DFT results

Within RPBE, α-Bi₂Pd (100) [C2/m, monoclinic] is found to have a DFT-RPBE COOH adsorption energy of 0.35 eV, a DFT-RPBE HCOO adsorption energy of -0.40 eV and a difference in adsorption energies ΔΔE_ads(COOH − HCOO) at the RPBE level of 0.75 eV. N₁₁Ni₃₄Zn₁₂ (001) [P4/mmm, tetragonal] was studied in RPBE, where its DFT-RPBE COOH adsorption energy equals -1.15 eV, its DFT-RPBE HCOO adsorption energy equals -1.81 eV and its difference in adsorption energies ΔΔE_ads(COOH − HCOO) at the RPBE level equals 0.66 eV. The (102) surface of HfNi4P4 [P4/mmm] (slab: large) was studied in RPBE, where its DFT-RPBE COOH adsorption energy equals -0.77 eV, its DFT-RPBE HCOO adsorption energy equals -1.73 eV and its difference in adsorption energies ΔΔE_ads(COOH − HCOO) at the RPBE level equals 0.96 eV.